Computed values

formula, case, functional, remark, energy relative to the start at s = 0.13 Å [meV per 4-atom cell], energy relative to the start at s = 0.25 Å [meV per 4-atom cell], energy relative to the start at s = 0.37 Å [meV per 4-atom cell], energy relative to the start at s = 0.51 Å [meV per 4-atom cell], energy relative to the start at s = 0.65 Å [meV per 4-atom cell], energy relative to the start at s = 0.81 Å [meV per 4-atom cell]
Janus monolayer of SnS-type PbGeS2 with the GeS half above and the PbS half below, "coherent polarization switching at fixed lattice, s = path length over all atoms", r²SCAN+rVV10, not checked against measurements, 21.4, 63.6, 120.3, 182.7, 209.0, 170.7